Computed values

Formula, Space group, Method, V/N [Å3/atom]
tetragonal Ga₃B₅P₆O₂₄(PO₄)₂, P4̄, DFT-r2SCAN, 11.7
orthorhombic Sr₂Zn₂SbP₃, Imm2, DFT-r2SCAN, 22.6